DFT results

crystal, space group, system, method, tensile surface stress averaged over directions [N/m]
CsV2OS2 (102) surface, "P4/mmm, tetragonal", "top layer a half layer of V, then S", r²SCAN, 0.0
Co5Ni2 (112) surface, "C2/m, monoclinic", "top layer Co5Ni2, then Co5Ni2", r²SCAN, 2.2
ZrNiP2 (100) surface, "P4/nmm, tetragonal", "top layer ZrNiP2, then ZrNiP2", r²SCAN, 1.1
Ba3Sn5 (110) surface, "Cmcm, orthorhombic", "top layer Sn, then Ba", r²SCAN, 0.1
TbPt4In, F-43m, "(100) surface, ending in half a plane of Tb over 2 Pt", r²SCAN, 2.1
Sc4PtZn2Ga (11-20) surface, "R-3m, rhombohedral", "top layer Sc4PtZn2Ga, then Sc4PtZn2Ga", r²SCAN, 1.6
YbZn2As2 (10-10) surface, "P-3m1, trigonal", "top layer a half layer of Yb, then ZnAs", r²SCAN, -0.4
Heusler Ru2CrSn (110) surface, -, "top layer Ru2CrSn, then Ru2CrSn", r²SCAN, 2.8
SrMg9Al2, I41/amd, "(101) surface, ending in half a plane of Al over 2 Mg", r²SCAN, 0.8
GdZnGa (10-10) surface, "P63/mmc, hexagonal", "top layer a half layer of Gd, then ZnGa", r²SCAN, 0.7
L12 NbIr3 (110) surface, -, "top layer a half layer of Ir, then NbIr", r²SCAN, 1.7
Fe2Al3 (101) surface, "I4/mmm, tetragonal", "top layer a half layer of Al, then Al and Fe", r²SCAN, 1.8
Ti6Sn2P (10-10) surface, "P-62m, hexagonal", "top layer Ti, then Sn", r²SCAN, 1.7
Bi3AsSe3 (001) surface, "P21/m, monoclinic", "top layer BiSe, then Se", r²SCAN+rVV10, -0.1
Cu3Si (tricopper silicide), "I4/mmm, tetragonal", "(101) surface, top layer a half layer of Cu, then Cu, Cu and Si", r²SCAN, 0.4
Ni5Ge (001) surface, "C2/m, monoclinic", "top layer a half layer of Ge, then Ni", r²SCAN, 2.1
Rh5Ga2As (100) surface, "Pbam, orthorhombic", "top layer Rh, then Rh and Ga", r²SCAN, 0.7
LaMn2Si2B, P4/mmm, "(001) surface, ending in half a plane of La over Si", r²SCAN, 1.3
LaYPd2As2 (10-12) surface, "P-3m1, trigonal", "top layer As, then Pd", r²SCAN, 1.3
BaRuGe, P4/nmm, "(001) surface, ending in Ba over Ge", r²SCAN+rVV10, 0.6
Mg2B (10-11) surface, "P-3m1, trigonal", "top layer Mg, then Mg and B", r²SCAN, 1.3
TiIrP (001) surface, "Pnma, orthorhombic", "top layer Ir, then P", r²SCAN, 3.0
Ti3CO3 (001) surface, "P21/m, monoclinic", "top layer TiO2, then Ti2C", r²SCAN, 0.3
La9In3C2 (10-10) surface, "P-3m1, trigonal", "top layer a half layer of LaIn, then 2 La", r²SCAN, 0.6